Calculated properties

Task: estimate the DFT-PBEsol result for Sn2Ge3SiN8 (Cm) (-1.2% uniaxial strain along [001]) (remark: doubtful).
Answer: directional harmonic mean hole mass ⟨1/mh*⟩⁻¹ 0.834 m0

Q: What does DFT-PBE give for GeO8Si3 (P3, trigonal)?
A: The directional harmonic mean hole mass ⟨1/mh*⟩⁻¹ is 1.946 m0.

Q: What does DFT-PBEsol give for La2PbS4 (I-42d)?
A: The directional harmonic mean hole mass ⟨1/mh*⟩⁻¹ is 0.877 m0.

Q: What does DFT (LDA) give for Ba4SbScSe10Y2 (Cm, monoclinic)?
A: The directional harmonic mean hole mass ⟨1/mh*⟩⁻¹ is 1.979 m0.

Task: estimate the DFT-PBE result for Al2GeSiO7 (Cm) (remark: doubtful).
Answer: directional harmonic mean hole mass ⟨1/mh*⟩⁻¹ 1.944 m0

Task: estimate the DFT-PBEsol result for O6PbSnSrZr (F-43m, cubic) (remark: doubtful).
Answer: directional harmonic mean hole mass ⟨1/mh*⟩⁻¹ 1.418 m0

Task: estimate the DFT (LDA) result for elpasolite caesium lithium yttrium chloride (+2% [110] uniaxial strain) (remark: doubtful).
Answer: directional harmonic mean hole mass ⟨1/mh*⟩⁻¹ 1.544 m0

Q: What does r2SCAN+D3(BJ)-ATM give for LiNbS3 (R3c, rhombohedral)?
A: The directional harmonic mean hole mass ⟨1/mh*⟩⁻¹ is 0.808 m0.